Simulation summary

Mg2HfO4 [C2/m] by r²SCAN -> phonon contribution to the Helmholtz free energy (T = 50 K) 71 meV/atom, phonon contribution to the Helmholtz free energy (T = 100 K) 70 meV/atom, phonon contribution to the Helmholtz free energy (T = 200 K) 62 meV/atom, phonon contribution to the Helmholtz free energy (T = 298 K) 48 meV/atom, phonon contribution to the Helmholtz free energy (T = 600 K) -31 meV/atom, phonon contribution to the Helmholtz free energy (T = 1000 K) -190 meV/atom